1. Ag2CdC4N4 in P2/m: r2SCAN, on the structure from r2SCAN, of the electrons alone, at long wavelengths n (r²SCAN) 1.822, birefringence Δn (r2SCAN) 0.167